Simulation summary

PET-OMat-S (machine-learned potential) run on cubic MnRhCoZn (110) [F-43m, no. 216], thickness t = 4.1 Å finished: surface formation energy = 1.70 J/m2
r2SCAN run on rhombohedral RbLi2BiCl6 (11-20) [R-3, no. 148], thickness t = 9.9 Å (remark: doubtful: the cell's symmetry or starting geometry may have kept it from a lower structure) finished: surface formation energy = 0.20 J/m2
PET-OMat-S (machine-learned potential) run on orthorhombic MoCoNi2Si5 (010) [Imm2, no. 44], thickness t = 5.7 Å finished: surface formation energy = 1.57 J/m2
PBEsol run on orthorhombic Ba3Sr (001) [Cmcm, no. 63], thickness t = 3.4 Å finished: surface formation energy = 0.43 J/m2
PBEsol run on orthorhombic Sr2GdO4 (100) [Pbam, no. 55], thickness t = 12.2 Å finished: surface formation energy = 1.22 J/m2
PET-MAD-S 1.6 (machine-learned potential) run on Pd3Au3Cu2 [Immm], (100) surface, 7.8 Å film finished: surface formation energy = 1.51 J/m2
PBEsol run on ZrNiCuAl [P-6m2], (11-20) surface, 8.3 Å film finished: surface formation energy = 2.12 J/m2
r2SCAN run on α-RuP4 [P21/c], (010) surface, 4.7 Å film finished: surface formation energy = 1.49 J/m2
HSE06 run on rhombohedral ScZrPSe (11-20) [R3m, no. 160], thickness t = 9.2 Å (remark: doubtful: it includes the strain energy of another functional's geometry) finished: surface formation energy = 1.38 J/m2
PBEsol run on double perovskite CaHe2ZrF6 (110), thickness t = 6.0 Å finished: surface formation energy = 0.44 J/m2
WC run on monoclinic ScSeS (100) [P2_1, no. 4], thickness t = 3.7 Å (remark: doubtful: it includes the strain energy of another functional's geometry) finished: surface formation energy = 0.58 J/m2
r2SCAN run on trigonal CdZn3S2Te2 (11-20) [P3m1, no. 156], thickness t = 4.1 Å finished: surface formation energy = 0.25 J/m2
HSE03+SOC run on monoclinic W2GeSi3 (100) [P2_1/m, no. 11], thickness t = 9.1 Å (remark: doubtful: it includes the strain energy of another functional's geometry) finished: surface formation energy = 2.46 J/m2
r²SCAN-L run on hexagonal Au5Cu (10-10) [P-62m, no. 189], thickness t = 17.0 Å (remark: doubtful: it includes the strain energy of another functional's geometry) finished: surface formation energy = 0.91 J/m2
PBEsol run on triclinic In2Al2AsSb3 (010) [P1, no. 1], thickness t = 8.8 Å finished: surface formation energy = 0.50 J/m2
HSE06 run on monoclinic Sc4CoSb (001) [C2/c, no. 15], thickness t = 12.6 Å (remark: doubtful: it includes the strain energy of another functional's geometry) finished: surface formation energy = 1.40 J/m2
PBEsol run on monoclinic In5S7 (110) [C2/m, no. 12], thickness t = 3.6 Å finished: surface formation energy = 0.37 J/m2
HISS run on tetragonal Au3SnSb2 (100) [I4/mmm, no. 139], thickness t = 4.0 Å (remark: doubtful: it includes the strain energy of another functional's geometry) finished: surface formation energy = 0.46 J/m2
PET-OMat-S (machine-learned potential) run on RhPdAs [P4/nmm], (100) surface, 9.6 Å film finished: surface formation energy = 1.09 J/m2
HSE06 run on tetragonal CdZnS2 (100) [P-4m2, no. 115], thickness t = 17.7 Å finished: surface formation energy = 0.42 J/m2
PBEsol run on tetragonal WRu2Ga (110) [P4/mmm, no. 123], thickness t = 6.3 Å finished: surface formation energy = 2.50 J/m2
MACE-MPA-0 (machine-learned potential) run on orthorhombic Cu2SiSe3 (100) [Cmc2_1, no. 36], thickness t = 5.7 Å finished: surface formation energy = 0.18 J/m2
HSE06 run on anatase titania (101), thickness t = 14.0 Å finished: surface formation energy = 0.58 J/m2; vs experimental value: TiO2 (anatase, I41/amd): mean surface energy = 0.74 J/m² (anhydrous surface)
PBEsol run on tetragonal BaLaS2F (100) [P4/nmm, no. 129], thickness t = 8.3 Å finished: surface formation energy = 0.65 J/m2
r²SCAN+rVV10 run on orthorhombic Mg2Cd3Se2Te3 (100) [Imm2, no. 44], thickness t = 8.9 Å (remark: doubtful: it includes the strain energy of another functional's geometry) finished: surface formation energy = 0.42 J/m2
PBEsol+SOC run on monoclinic Pb3SSe2 (010) [P2_1/m, no. 11], thickness t = 8.5 Å (remark: doubtful: it includes the strain energy of another functional's geometry) finished: surface formation energy = 0.36 J/m2
LDA run on monoclinic germania (001) [C2/m, no. 12], thickness t = 10.5 Å (remark: doubtful: it includes the strain energy of another functional's geometry) finished: surface formation energy = 0.85 J/m2
r2SCAN run on monoclinic Au5In2 (110) [C2/c, no. 15], thickness t = 9.6 Å (remark: doubtful: it includes the strain energy of another functional's geometry) finished: surface formation energy = 0.63 J/m2
r2SCAN run on tetragonal YCu4Al2 (101) [I4/mmm, no. 139], thickness t = 7.9 Å finished: surface formation energy = 1.60 J/m2
HSE06 run on tetragonal Fe4Pd5 (110) [I4/mmm, no. 139], thickness t = 11.3 Å (remark: doubtful: it includes the strain energy of another functional's geometry) finished: surface formation energy = 1.36 J/m2
HSE06 run on tetragonal Sr5O4 (100) [I4/m, no. 87], thickness t = 8.2 Å (remark: doubtful: it includes the strain energy of another functional's geometry) finished: surface formation energy = 0.57 J/m2
HSE06 run on Ti4TaRu3Al2 [P4mm], (110) surface, 4.3 Å film (remark: doubtful: it includes the strain energy of another functional's geometry) finished: surface formation energy = 2.11 J/m2